Formula  Symmetry  System  Functional  Calculated energy band gap [eV]
CoRu  P-3m1  -  DFT-PBE  0.00
TiSi2O6  C222  -  HSE03  5.77
AsCuPtS2  Cmc2_1  -1.2% strain applied along the [010] axis  optB88-vdW  0.00
Heusler TaRu2Al  Fm-3m  at 5 GPa  WC  0.00